Cs12Pd5C10 (11-20) surface (space group R-3)
functional: r2SCAN
surface energy: 0.1 J/m2

L21 Ru2TiGe (311) surface
functional: r2SCAN
surface energy: 2.9 J/m2

Ag3InSb2S6 (space group R3), (11-26) surface
functional: r²SCAN+rVV10
remark: perhaps lowered by a distortion
surface energy: 0.4 J/m2

Cu11Au7Si2 (space group C2), (110) surface
functional: r2SCAN
surface energy: 1.3 J/m2

Pd2AuAl (001) surface (space group P4/mmm), same facet, different termination
functional: r2SCAN
surface energy: 1.4 J/m2

ReGaSi (010) surface (space group Fdd2)
functional: r2SCAN
surface energy: 1.9 J/m2

GaAs3O9 (11-2) surface (space group P21/c)
functional: r2SCAN
surface energy: 0.8 J/m2

Mg6Zn7InTe7Se7 (02-21) surface (space group R3)
functional: r2SCAN
remark: may be polar
surface energy: 0.5 J/m2

cobalt distannide (CoSn2) (space group I4/mcm), (312) surface plane
functional: r2SCAN
surface energy: 0.8 J/m2

Mg2In12Sn10PTe23 (011) surface (space group Imm2)
functional: r²SCAN+rVV10
surface energy: 0.4 J/m2

thorium tritelluride (ThTe3) (space group P21/m), (001) surface plane
functional: vdW-DF-cx
surface energy: 0.2 J/m2

TaRuSi (013) surface (space group Pnma)
functional: r2SCAN
surface energy: 2.6 J/m2